According to DFT-PBE, gamma-magnesium hydride in Pbcn ((001) in-plane biaxial strain of +2%, no out-of-plane cell relaxation) has a hole mass (harmonic mean over directions) of 1.038 m_e, an energy relative to the unstrained cell of 2.462 meV/atom and a mean in-plane stress, positive in tension of 2.110 GPa.
At the PET-MAD-S 1.6+D3(BJ) (machine-learned potential) level, W2MoS5Se in Cm shows a formation energy of -0.97 eV/atom.
At the DFT (r2SCAN) level, Ti6CN5 in C2/m shows a density of states within about 0.4 eV of the Fermi level of 0.353 states/eV per atom.
At the PBE+D3 level, xanthoconite silver thioarsenite (-2% strain applied along the [001] axis) shows a mean electron effective mass of 1.09 m_e.
At the PET-MAD-S 1.6 (machine-learned potential) level, GaSn in I-4m2 shows a lowest optical phonon at the zone centre (negative if imaginary) of 51.81 cm⁻¹.
At the PET-OMat-S (machine-learned potential) level, LaGaAs (lanthanum gallium arsenide) in I-4m2 (remark: without LO-TO splitting) shows a highest zone-center phonon frequency of 219 cm-1.
According to GFN1-xTB (tight binding), SnSi3 (tin silicide) in R3m (ε_biax = +4.5% in the (0001) plane) has a volume of 25.8 Å³/atom.
At the DFT (r2SCAN) level, a sheet of CdI2 (cadmium iodide) (+4% in-plane biaxial strain) shows a lowest optical phonon at the zone centre (negative if imaginary) of 48.32 cm⁻¹.
At the PET-MAD-S 1.6 (machine-learned potential) level, SnSi9 (tin silicide) in I-4m2 (-1% strain applied along the [001] axis) (remark: without LO-TO splitting) shows a highest zone-center phonon frequency of 499 cm-1.
According to DFT (r2SCAN), Ta2NbSi6 (tantalum niobium silicide) in C222 (ε_biax = +1.5% in the (001) plane) has a density of states within about 0.2 eV of the Fermi level of 0.322 states/eV per atom, an energy relative to the unstrained cell of 8.243 meV/atom and a mean in-plane stress, positive in tension of 5.969 GPa.
At the MACE-MPA-0 (machine-learned potential) level, CrMoN2 (chromium molybdenum nitride) in P4/mmm shows an elastic constant C11 of 242.7 GPa, an elastic constant C12 of 263.9 GPa, an elastic constant C13 of 72.21 GPa, an elastic constant C33 of 439.8 GPa and an elastic constant C44 of -9.89 GPa.
At the PET-OMat-S (machine-learned potential) level, Si5P6O25 in R-3 ((0001) in-plane biaxial strain of +3.6%, no out-of-plane cell relaxation) shows an energy relative to the unstrained cell of 16.96 meV/atom and a mean in-plane stress, positive in tension of 6.193 GPa.
At the GFN1-xTB (tight binding) level, Ge5Si11 in Pm (ε_biax = +1% in the (001) plane) shows a theoretical smallest direct gap of 0.387 eV.
At the DFT-PBEsol level, Zn8S7Se in P3m1 shows a volume of 19.6 Å³/atom.
At the PBE+D3(BJ) level, WReSSe3 in P3m1 (at 2 gigapascals) shows a change in volume of -3.958 %.
At the rev-vdW-DF2 level, Cs4ZrSnI12 (cesium zirconium tin iodide) in R-3m ((11-20) in-plane biaxial strain of +2.25%, no out-of-plane cell relaxation) shows a hole mass (harmonic mean over directions) of 1.086 m_e.
At the PBE+D3(BJ) level, WSTe in P-6m2 (ε_biax = -1.2% in the (0001) plane) shows a volume of 20.1 Å³/atom.
According to LAK, Pt2HgS3 (platinum mercury sulfide) in P-3m1 (lattice fixed to that of Pt2HgSe3) has a density of states within about 0.4 eV of the Fermi level of 0.207 states/eV per atom.
At the rev-vdW-DF2 level, W4SSe7 in P3m1 shows a volume of 20.3 Å³/atom.
According to MACE-MPA-0 (machine-learned potential), a sheet of HfSnSe2Te2 (+0.5% in-plane biaxial strain) has an energy relative to the unstrained cell of 0.434 meV/atom and a mean in-plane stress, positive in tension of 0.298 N/m.
At the PET-MAD-S 1.6 (machine-learned potential) level, TaSi (tantalum silicide) in Cmmm shows a shear modulus (Hill average) of 88.70 GPa, a Young's modulus (Hill average) of 226.4 GPa, a Poisson's ratio (Hill average) of 0.276, a longitudinal speed of sound in a polycrystal of 5.096 km/s, a transverse speed of sound in a polycrystal of 2.834 km/s and an elastic Debye temperature of 375.1 K.
According to DFT-PBEsol, intermetallic NbIrCoAl in P4mm has a formation energy of -0.58 eV/atom.
According to GW (G0W0@PBE), GeSiO4 in Cmmm (+1.5% strain applied along the [100] axis) has a theoretical band gap of 5.43 eV.
According to DFT (r2SCAN), CoPdNi2Si8 (cobalt palladium nickel silicide) in Cm (at 1.5 gigapascals) has a volume of 13.3 Å³/atom.
At the DFT-PBE level, GaInO3 (gallium indium oxide) in R-3 (remark: doubtful: it includes the strain energy of another functional's geometry) shows a formation energy of -1.64 eV/atom.
At the DFT-PBE level, BaSrTi2O6 (BST50) in P4mm ((001) in-plane biaxial strain of +1.6%, no out-of-plane cell relaxation) shows an energy relative to the unstrained cell of 7.191 meV/atom and a mean in-plane stress, positive in tension of 5.518 GPa.
At the PET-MAD-S 1.6 (machine-learned potential) level, LaFeSi (lanthanum iron silicide) in P4/nmm (at 10 gigapascals) shows a volume of 17.0 Å³/atom.
According to hybrid DFT (HSE06), KLiO (potassium lithium oxide) in F-43m has a theoretical band gap of 3.65 eV.
At the DFT-PBE level, InGaPAs in P-4m2 (ε_biax = -3.6% in the (110) plane) shows a theoretical band gap of 0.28 eV.
According to DFT (LDA), CaZn3O4 (calcium zinc oxide) in Amm2 (ε_biax = +1% in the (010) plane) has a volume of 13.1 Å³/atom.
At the PET-OMAD-S (machine-learned potential) level, TiSi3O8 in Cmmm (-2.4% biaxial strain in the (100) plane) shows an energy relative to the unstrained cell of 21.47 meV/atom and a mean in-plane stress, positive in tension of -17.76 GPa.
At the DFT-PBE level, GeSn3O4 in P4mm (at 3 gigapascals) shows a volume of 16.3 Å³/atom.